Crystal	Space group	System	Theory	Remark	Result
monoclinic zirconia	No. 14	N at the O position neighboring Ti at the Zr position, charge +2, spin 1/2, on the O site with 3 Zr at a mean 2.09 Å, about C1 symmetry, nucleus: N with 1 O at 1.36 Å, 1 Ti at 2.02 Å and 1 Zr at 2.37 Å, part of the defect and with the most spin	DFT-HSE06	-	p-orbital spin population in the atom's PAW sphere 0.535 electrons
rocksalt magnesium oxide	-	Li at the Mg position neighboring an O monovacancy, charge +1, atom: Li with 5 O at 1.92 to 2.15 Å, part of the defect	HSE06 ΔSCF on r2SCAN geometries	such values missed their lab check, which had only other elements	ΔE_B(Li 1s) relative to Li_Mg (q = -1) 0.93 eV
tetragonal IrO2 (iridium oxide)	No. 136	Ca impurity, rich limits from the elemental reference phases or the onset of spontaneous vacancy formation, neglecting secondary compound phases	optB86b-vdW on r2SCAN geometries	the same calculation in r2SCAN missed its lab check; this route is in doubt	activation energy for Ir-vacancy-mediated diffusion at equilibrium under Ir-rich conditions, referenced to the most stable site 7.44 eV; O-rich equilibrium activation enthalpy of diffusion via V_Ir, with its most stable site as the zero of energy 4.60 eV
Mn/Ir(111) (single adatom, B step, triangular microfacet)	-	-	transition-state theory on r2SCAN+rVV10	this method missed its lab check on barriers	step-down hop rate per path at 25 °C 88000 s⁻¹; step-down hop rate per path at 100 °C 2.8e+06 s⁻¹; step-down hop rate per path at 250 °C 1.4e+08 s⁻¹; step-down hop rate per path at 400 °C 1.3e+09 s⁻¹
a single Au adatom at a close-packed step of Au(100)	-	-	r2SCAN+rVV10	-	nearest-neighbor Au distance at the step foot 2.72 Å; Bader charge at the foot of the step -0.07 e; Hirshfeld local magnetic moment magnitude at the bottom of the step 0.00 μ_B
α-cristobalite SiO2(101) with 4.9 single silanols per nm²	-	etch step (*NH)SiF(CH3)2 + HF(g) + NH3(g) → *NH2 + NH3(g) + SiF2(CH3)2(g) (HF breaking the last Si-N back bond, with NH3 as the proton's relay), 1.63 nm² cell	r2SCAN+rVV10	a proton is already shared or passed in the adsorbed state	vibrational zero-point correction to ΔE‡ with respect to the pre-reaction adsorption complex -0.02 eV; ZPE contribution to E_coads of both molecules before reaction 0.22 eV
reaction Al(CH3CH(CH2)CH3)I2* → Al(CH3CH(CH2)CH3)I* + I* on Al/Cu-terminated θ-CuAl2(101)	-	-	RPBE//rev-vdW-DF2	-	activation energy (E_a) relative to the adsorbed reactant state 0.01 eV; transition-state energy referenced to the vapour-phase reactant -0.65 eV
amorphous In-Ga-Zn-O (In:Ga:Zn = 1:4:1)	-	O atom (neighbours Ga at 1.91 Å (which has 5 O), In at 2.06 Å (5 O), In at 2.15 Å (5 O); 3.54 Å from the defect) at an O vacancy (charge 0; the missing O was bonded to 1 In, 2 Ga and 1 Zn; nearest metals Ga at 1.5 Å, Zn at 1.8 Å, In at 2.3 Å, Ga at 2.8 Å and Zn at 3.1 Å), smeared by 1 eV, energy axis anchored to the peak position measured for ZnO	LAK with a full core hole on r2SCAN geometries	not checked against measurements; a learned potential made the glass	O K-edge XAS peak cross-section (1st of 2 peaks) 0.75 Mb; O K-edge XAS peak cross-section (peak 2 of 2) 0.80 Mb
monolayer PtS2 on a polar monolayer of α-In2Se3-type Ga2S3	-	1×1 on 1×1 cells, the polar layer strained to fit, the polar layer's dipole away from PtS2, which lies on its sixfold side	rev-vdW-DF2	not checked against measurements; this method probably binds layers somewhat too strongly	energy per unit area required to separate the layers 18.96 meV/Å²
cubic ZnTe (zinc telluride)	No. 216	Ge at the Zn position, total magnetic moment 0 μB for q = +2 and 1 μB for q = +1	DD-r2SCAN + one-dimensional multiphonon theory with HSE06 coupling	other routes probably dominate; depends on where the coupling is taken; such values missed their lab check badly, and real capture can be far faster	direct nonradiative multiphonon hole capture cross section at T = 300 K, initial charge state +1 4.8e-20 cm²
HfO2	Pca21	La on Hf's site, charge +1, spin 1, about C1 symmetry, nucleus: O with 1 O at 2.08 Å, 2 Hf at 2.10 to 2.11 Å and 1 La at 2.31 Å, 5.23 Å from the atom with the most spin	DFT-HSE06	a lower, rearranged state exists; the defect's images may have set the spin's place; the electron may be partly the host's own	p-orbital spin population in the atom's PAW sphere 0.465 electrons
wurtzite aluminum nitride	-	Li at the Al position neighboring a H interstitial, charge -1, C3v symmetry, atom: the defect's Li, with 1 H, 4 N and 3 Al as neighbours	DFT-r2SCAN	-	maximum eigenvalue of the atom's 3×3 on-site Hessian block (all other atoms frozen) 8.87 eV/Å²; second-largest eigenvalue of the single-atom Hessian (all other atoms frozen) 8.66 eV/Å²; smallest eigenvalue of the on-site force-constant matrix with all other atoms held fixed 5.10 eV/Å²